Computed values

formula, system, functional, remark, result
an extra H atom in amorphous Ta50Si20N30, mean over cells, r2SCAN meta-GGA, not checked against measurements; a learned potential made the glass, "ΔE_ZPE for the solution energy at the most stable site from H2(g) 0.09 eV; ZPE correction to the permeation activation energy, relative to gaseous H2 0.01 eV; zero-point vibrational correction to Ea for diffusion -0.08 eV"
added oxygen atom in amorphous Zr41Si11N48, averaged over structural models, r2SCAN meta-GGA, "not checked against measurements; a most stable site has a host atom moved to another place, and a lower one may have been missed; the glass itself settled at a site, which makes this unsure; a site's energy may be too low, if the glass itself settled; a learned potential made the glass", zero-point correction to the solution energy at the most stable site (from triplet O2 gas) 0.04 eV